{"formula": "orthorhombic Sc12Co5Sn", "sg": "Immm", "xc": "DFT-r2SCAN", "spontaneous magnetization [T]": 0.014, "spin polarization at EF [%]": 28}
{"formula": "monoclinic Cs2Tb6N2Te7", "sg": "C2/m", "xc": "DFT-HSE06", "remark": "4f levels left out", "calculated energy band gap [eV]": 1.4}
{"formula": "monoclinic Y3RuGe3", "sg": "C2/m", "xc": "DFT-r2SCAN", "mean Y Bader volume [Å3]": 16.6, "mean Ru Bader volume [Å3]": 22.0, "mean Ge Bader volume [Å3]": 25.6}
{"formula": "orthorhombic Sr3Pd2Sb3", "sg": "Cmcm", "xc": "r²SCAN+rVV10", "ratio of absorption cross-section to particle volume for a small sphere suspended in water at wavelengths of 400 to 700 nm [μm²/μm³]": 15, "ratio of absorption cross-section to particle volume for a small sphere suspended in water at wavelengths of 700 to 1350 nm [μm²/μm³]": 5.8}
{"formula": "NaCu2MnCl6", "sg": "C2/c", "xc": "r²SCAN+U", "number of electrons in occupied 3d states per Cu atom": 9.6, "centroid of the occupied Cu 3d PDOS (EF = 0) [eV]": -1.34, "number of electrons in occupied 3d states per Mn atom": 5.2, "centroid of the occupied Mn 3d PDOS (EF = 0) [eV]": -3.67, "number of electrons in occupied 3p states per Cl atom": 5.6, "centroid of the occupied Cl 3p PDOS (EF = 0) [eV]": -3.25}
{"formula": "monoclinic La6Ge2Se3S", "sg": "C2/m", "xc": "r²SCAN+rVV10", "imaginary dielectric function ε2 (interband only) at 0.5 eV": 3.9, "imaginary dielectric function ε2 (interband only) at 0.75 eV": 2.7, "imaginary dielectric function ε2 (interband only) at 1 eV": 3.6, "imaginary dielectric function ε2 (interband only) at 1.25 eV": 7.6, "imaginary dielectric function ε2 (interband only) at 1.5 eV": 8.4, "imaginary dielectric function ε2 (interband only) at 2 eV": 6.6}
{"formula": "monoclinic KNa3WO5", "sg": "C2/m", "xc": "DFT-r2SCAN", "mean K Bader volume [Å3]": 19.1, "mean Na Bader volume [Å3]": 8.6, "mean W Bader volume [Å3]": 10.4, "mean O Bader volume [Å3]": 18.1}
{"formula": "cubic Ca3Rh4Si4", "sg": "I-43m", "xc": "DFT-r2SCAN", "⟨q_Bader⟩(Ca) [e]": 1.40, "⟨q_Bader⟩(Rh) [e]": -1.36, "⟨q_Bader⟩(Si) [e]": 0.30}